DFT results

Task: estimate the LDA result for KLiZrF₆ (space group P312, trigonal) (remark: doubtful: it includes the strain energy of another functional's geometry).
Answer: formation energy from the elements -3.58 eV/atom